Calculated properties

cubic LuThRh6 (Fm-3m, no. 225) / DFT (PBEsol) / formation energy: -0.59 eV per atom
orthorhombic Rb2MoO2F4 (Ama2, no. 40) / r2SCAN meta-GGA / formation energy: -2.79 eV per atom
Cs2MnVBr6 (Fm-3m) / HSE06 hybrid DFT / formation energy: -1.63 eV per atom
cubic antiperovskite manganese copper nitride / r2SCAN meta-GGA / formation energy: -0.32 eV per atom